(110) W<sub>5</sub>Mo<sub>4</sub> surface [I4/mmm] / DFT-r2SCAN / surface formation energy 3.2 J/m²
Ca<sub>4</sub>Ag<sub>3</sub>Sn [R-3m] / DFT-r2SCAN / density ρ 4.85 g/cc / formation energy with respect to competing phases 34 meV atom⁻¹ / E<sub>coh</sub> 2.96 eV atom⁻¹ / total density of states (TDOS) at E<sub>F</sub> 0.44 per eV per atom